Calculated properties

When TiTa5Sn2 (P-4m2) is calculated with r2SCAN, the number of electrons in occupied 3d states per Ti atom is 2.9, the occupied Ti 3d band center relative to the Fermi level is -1.36 eV, the number of electrons in occupied 5d states per Ta atom is 4.1, the occupied Ta 5d band center relative to the Fermi level is -1.90 eV, the number of electrons in occupied 5s states per Sn atom is 1.2 and the occupied Sn 5s band center relative to the Fermi level is -8.58 eV. When ThAgSn (P63/mmc) is calculated with r2SCAN, the number of electrons in occupied 5s states per Sn atom is 1.3, the occupied Sn 5s band center relative to the Fermi level is -7.86 eV, the number of electrons in occupied 5p states per Sn atom is 3.1 and the occupied Sn 5p band center relative to the Fermi level is -2.49 eV. We ran r2SCAN on CrMnFe (P3m1) and found that its number of electrons in occupied 3d states per Cr atom is 5.2, its occupied Cr 3d band center relative to the Fermi level is -2.49 eV, its number of electrons in occupied 3d states per Mn atom is 5.7, its occupied Mn 3d band center relative to the Fermi level is -2.61 eV, its number of electrons in occupied 3d states per Fe atom is 6.7 and its occupied Fe 3d band center relative to the Fermi level is -2.92 eV. We ran r2SCAN on Ba3Ga2Al2 (Immm) and found that its number of electrons in occupied 5p states per Ba atom is 6.0, its occupied Ba 5p band center relative to the Fermi level is -13.96 eV, its number of electrons in occupied 4s states per Ga atom is 1.3, its occupied Ga 4s band center relative to the Fermi level is -5.83 eV, its number of electrons in occupied 4p states per Ga atom is 3.0 and its occupied Ga 4p band center relative to the Fermi level is -1.24 eV. When Y3ZrPt12 (P4/mmm) is calculated with r2SCAN, the number of electrons in occupied 4d states per Y atom is 2.2, the occupied Y 4d band center relative to the Fermi level is -3.37 eV, the number of electrons in occupied 4d states per Zr atom is 2.9, the occupied Zr 4d band center relative to the Fermi level is -3.65 eV, the number of electrons in occupied 5d states per Pt atom is 9.0 and the occupied Pt 5d band center relative to the Fermi level is -3.15 eV. We ran r2SCAN on Li2CdGeCl6 (R3) and found that its number of electrons in occupied 4d states per Cd atom is 10, its normalized first moment of the occupied Cd 4d projected density of states about the VBM is -7.45 eV, its number of electrons in occupied 4s states per Ge atom is 2.0, its normalized first moment of the occupied Ge 4s projected density of states about the VBM is -5.48 eV, its number of electrons in occupied 4p states per Ge atom is 1.4 and its number of electrons in occupied 3p states per Cl atom is 5.6. When LaTa3O9 (P21/m) is calculated with r2SCAN, the number of electrons in occupied 5d states per La atom is 1.0, the normalized first moment of the occupied La 5d projected density of states about the VBM is -2.76 eV, the number of electrons in occupied 4f states per La atom is 0.2, the normalized first moment of the occupied La 4f projected density of states about the VBM is -1.74 eV, the number of electrons in occupied 5d states per Ta atom is 2.3 and the normalized first moment of the occupied Ta 5d projected density of states about the VBM is -3.49 eV. When Sr2Zn3InGe4 (P-4m2) is calculated with r2SCAN, the number of electrons in occupied 4s states per Ge atom is 1.6, the occupied Ge 4s band center relative to the Fermi level is -8.60 eV, the number of electrons in occupied 4p states per Ge atom is 3.6 and the occupied Ge 4p band center relative to the Fermi level is -2.97 eV. We ran r2SCAN+rVV10 on LaPuH2I4 (P-6m2) and found that its number of electrons in occupied 5d states per La atom is 2.0, its number of electrons in occupied 4f states per La atom is 0.2, its normalized first moment of the occupied La 4f projected density of states about the VBM is -2.10 eV, its number of electrons in occupied 6d states per Pu atom is 2.2, its number of electrons in occupied 5f states per Pu atom is 5.3 and its normalized first moment of the occupied Pu 5f projected density of states about the VBM is -0.81 eV. When ordered W0.75Mo0.25B (Imm2) is calculated with r2SCAN, the number of electrons in occupied 5d states per W atom is 4.9, the occupied W 5d band center relative to the Fermi level is -4.34 eV, the number of electrons in occupied 4d states per Mo atom is 5.2, the occupied Mo 4d band center relative to the Fermi level is -4.03 eV, the number of electrons in occupied 2p states per B atom is 2.5 and the occupied B 2p band center relative to the Fermi level is -6.04 eV. We ran r2SCAN on Zr5Sb3P (P63/mcm) and found that its number of electrons in occupied 3p states per P atom is 3.7 and its occupied P 3p band center relative to the Fermi level is -4.28 eV. When La3Pt4Zn7 (C2/m) is calculated with r2SCAN, the number of electrons in occupied 3d states per Zn atom is 10 and the occupied Zn 3d band center relative to the Fermi level is -7.40 eV. When V2Ni9Sn (P4/mmm) is calculated with r2SCAN, the number of electrons in occupied 3d states per V atom is 3.9, the occupied V 3d band center relative to the Fermi level is -2.94 eV, the number of electrons in occupied 3d states per Ni atom is 8.9, the occupied Ni 3d band center relative to the Fermi level is -2.42 eV, the number of electrons in occupied 5s states per Sn atom is 1.4 and the occupied Sn 5s band center relative to the Fermi level is -8.94 eV. When La2HfIn9 (P4/mmm) is calculated with r2SCAN, the number of electrons in occupied 5s states per In atom is 1.1, the occupied In 5s band center relative to the Fermi level is -5.33 eV, the number of electrons in occupied 5p states per In atom is 1.9 and the occupied In 5p band center relative to the Fermi level is -2.98 eV. We ran r2SCAN+rVV10 on C10H20N4O4S (P-1) and found that its number of electrons in occupied 2p states per C atom is 2.6, its normalized first moment of the occupied C 2p projected density of states about the VBM is -4.97 eV, its number of electrons in occupied 1s states per H atom is 0.6, its normalized first moment of the occupied H 1s projected density of states about the VBM is -5.80 eV, its number of electrons in occupied 2p states per O atom is 4.7 and its normalized first moment of the occupied O 2p projected density of states about the VBM is -3.60 eV. When CsTlSbF5 (Cmcm) is calculated with r2SCAN, the number of electrons in occupied 5s states per Sb atom is 1.5, the normalized first moment of the occupied Sb 5s projected density of states about the VBM is -5.33 eV, the number of electrons in occupied 5p states per Sb atom is 1.3, the normalized first moment of the occupied Sb 5p projected density of states about the VBM is -3.59 eV, the number of electrons in occupied 2p states per F atom is 5.6 and the normalized first moment of the occupied F 2p projected density of states about the VBM is -3.25 eV. When C4H4BrCsN2O3 (P21/c) is calculated with r2SCAN+rVV10, the number of electrons in occupied 5p states per Cs atom is 6.0, the normalized first moment of the occupied Cs 5p projected density of states about the VBM is -6.18 eV, the number of electrons in occupied 2p states per C atom is 2.1, the normalized first moment of the occupied C 2p projected density of states about the VBM is -6.46 eV, the number of electrons in occupied 2p states per O atom is 4.6 and the normalized first moment of the occupied O 2p projected density of states about the VBM is -3.64 eV. When CsCoF4 (P-1) is calculated with r2SCAN+U, the number of electrons in occupied 5p states per Cs atom is 6.0, the normalized first moment of the occupied Cs 5p projected density of states about the VBM is -4.75 eV, the number of electrons in occupied 3d states per Co atom is 6.6, the normalized first moment of the occupied Co 3d projected density of states about the VBM is -4.31 eV, the number of electrons in occupied 2p states per F atom is 5.7 and the normalized first moment of the occupied F 2p projected density of states about the VBM is -2.14 eV. We ran r2SCAN on LaPd6Te2 (I4mm) and found that its number of electrons in occupied 5d states per La atom is 2.2, its occupied La 5d band center relative to the Fermi level is -3.04 eV, its number of electrons in occupied 4f states per La atom is 0.2, its occupied La 4f band center relative to the Fermi level is -2.68 eV, its number of electrons in occupied 4d states per Pd atom is 9.3 and its occupied Pd 4d band center relative to the Fermi level is -2.92 eV. We ran r2SCAN on TaRhGa (P-6m2) and found that its number of electrons in occupied 4p states per Ga atom is 2.4 and its occupied Ga 4p band center relative to the Fermi level is -3.56 eV. We ran r2SCAN on ZrIrCu2 (I4/mmm) and found that its number of electrons in occupied 4d states per Zr atom is 3.2, its occupied Zr 4d band center relative to the Fermi level is -3.42 eV, its number of electrons in occupied 5d states per Ir atom is 8.2, its occupied Ir 5d band center relative to the Fermi level is -3.10 eV, its number of electrons in occupied 3d states per Cu atom is 9.7 and its occupied Cu 3d band center relative to the Fermi level is -3.26 eV. We ran r2SCAN+rVV10 on La4P3F (Cmmm) and found that its number of electrons in occupied 2p states per F atom is 5.6 and its occupied F 2p band center relative to the Fermi level is -7.13 eV. We ran r2SCAN on Mg2Pt2In (P4/mbm) and found that its number of electrons in occupied 5d states per Pt atom is 9.3, its occupied Pt 5d band center relative to the Fermi level is -3.35 eV, its number of electrons in occupied 5s states per In atom is 1.4, its occupied In 5s band center relative to the Fermi level is -5.70 eV, its number of electrons in occupied 5p states per In atom is 2.4 and its occupied In 5p band center relative to the Fermi level is -3.78 eV. When Sc2TaMn5B2 (P4/mbm) is calculated with r2SCAN, the number of electrons in occupied 3d states per Sc atom is 1.9, the occupied Sc 3d band center relative to the Fermi level is -2.00 eV, the number of electrons in occupied 5d states per Ta atom is 4.1, the occupied Ta 5d band center relative to the Fermi level is -2.29 eV, the number of electrons in occupied 3d states per Mn atom is 5.8 and the occupied Mn 3d band center relative to the Fermi level is -2.36 eV. When CsTlSiTe3 (C2/m) is calculated with r2SCAN+rVV10, the number of electrons in occupied 5s states per Te atom is 1.8, the normalized first moment of the occupied Te 5s projected density of states about the VBM is -10.14 eV, the number of electrons in occupied 5p states per Te atom is 4.5 and the normalized first moment of the occupied Te 5p projected density of states about the VBM is -1.53 eV. We ran r2SCAN on La3Sc7Ir4 (C2/m) and found that its number of electrons in occupied 5d states per Ir atom is 8.1 and its occupied Ir 5d band center relative to the Fermi level is -2.72 eV. When TiBi4 (Ibam) is calculated with r2SCAN+rVV10, the number of electrons in occupied 3d states per Ti atom is 3.0, the occupied Ti 3d band center relative to the Fermi level is -1.32 eV, the number of electrons in occupied 6s states per Bi atom is 1.9, the occupied Bi 6s band center relative to the Fermi level is -10.89 eV, the number of electrons in occupied 6p states per Bi atom is 3.1 and the occupied Bi 6p band center relative to the Fermi level is -2.72 eV. We ran r2SCAN+rVV10 on C14H11N3O4 (P21) and found that its number of electrons in occupied 2p states per C atom is 2.7, its normalized first moment of the occupied C 2p projected density of states about the VBM is -4.72 eV, its number of electrons in occupied 1s states per H atom is 0.7, its normalized first moment of the occupied H 1s projected density of states about the VBM is -6.13 eV, its number of electrons in occupied 2p states per O atom is 4.5 and its normalized first moment of the occupied O 2p projected density of states about the VBM is -3.02 eV. We ran r2SCAN+U on Cs2CrIF6 (I4/mmm) and found that its number of electrons in occupied 2p states per F atom is 5.6 and its normalized first moment of the occupied F 2p projected density of states about the VBM is -3.80 eV. We ran r2SCAN on MgTiPd4Zn2 (P4/mmm) and found that its number of electrons in occupied 3d states per Ti atom is 2.8, its occupied Ti 3d band center relative to the Fermi level is -2.39 eV, its number of electrons in occupied 4d states per Pd atom is 9.5, its occupied Pd 4d band center relative to the Fermi level is -3.57 eV, its number of electrons in occupied 3d states per Zn atom is 10 and its occupied Zn 3d band center relative to the Fermi level is -7.41 eV. When NiV2Te2O10 (P-1) is calculated with r2SCAN+U, the number of electrons in occupied 5p states per Te atom is 1.8, the normalized first moment of the occupied Te 5p projected density of states about the VBM is -4.55 eV, the number of electrons in occupied 2p states per O atom is 4.9 and the normalized first moment of the occupied O 2p projected density of states about the VBM is -2.99 eV. When SrYMnSe4 (P21/m) is calculated with r2SCAN+rVV10, the number of electrons in occupied 4d states per Y atom is 1.8, the number of electrons in occupied 3d states per Mn atom is 5.4, the normalized first moment of the occupied Mn 3d projected density of states about the VBM is -2.76 eV, the number of electrons in occupied 4p states per Se atom is 4.8 and the normalized first moment of the occupied Se 4p projected density of states about the VBM is -2.53 eV.